V$_{2}$Co [Fm-3m] / PET-OMat-S (machine-learned potential) / lowest zone-center optical phonon frequency (negative if imaginary) 205.4 cm⁻¹
Si$_{7}$C [P3m1], ε_[11-20] = -0.8%, uniaxial / PET-MAD-S 1.6 (machine-learned potential) / energy relative to the unstrained structure 0.517 meV per atom / longitudinal stress in uniaxial tension (+) or compression (−) -1.199 GPa
tetragonal TiBaO$_{3}$, -1.5% (100) biaxial strain / PBEsol / theoretical bandgap energy 1.84 eV [experiment: TiBaO3 (P4mm): band gap 3.2 eV (undoped)]
GaInPAs [P3m1], +1% (11-20) biaxial strain / PBEsol (remark: doubtful: the gap is so narrow that the bands may be crossed or inverted) / theoretical bandgap energy 0.13 eV
Na5Cl4Br [R-3m], +2.4% biaxial strain in the (11-20) plane, other dimensions held / PBEsol / average nearest-neighbor distance 2.862 Å / distance from bromine to the closest atom in its first coordination shell 2.959 Å / first-shell Br bond distance (max.) 2.982 Å
Al$_{3}$YLa$_{2}$O$_{9}$ [P-3m1] / PBE / B$_{0}$ 194 GPa
Mo$_{2}$Ti$_{2}$CN [I-4m2] / r2SCAN / near-Fermi-level density of states (DOS, window half-width ≈ 0.2 eV) 0.804 states/eV per atom
PdNiGeSi [Pmn21], -0.8% biaxial strain in the (001) plane / CHGNet 0.3.0 (machine-learned potential) / volume per atom 14.4 Å³/atom
MnVC2 [Amm2] / PBEsol (remark: doubtful) / cell parameter along the b axis 3.431 Å
L12 Pt$_{3}$Fe [Pm-3m] / vdW-DF-C09 (remark: not the ground state) / near-Fermi-level density of states (DOS, window half-width ≈ 0.2 eV) 1.127 states/eV per atom / ⟨v$_{F}$⟩ 3.135 10⁵ m/s / spin polarisation near the Fermi level -36.72 % / maximum local spin moment 3.239 Bohr magnetons [experiment: ordered moment 3.3 μB (Cu3Au type, for Fe, 0 K, saturation moment)]
W3ZrS6Se2 [Imm2] / GFN1-xTB (tight binding) / volume per atom 18.4 Å³/atom
dolomite MgCaC$_{2}$O$_{6}$ / PBE0@PBE / theoretical direct band gap 8.533 eV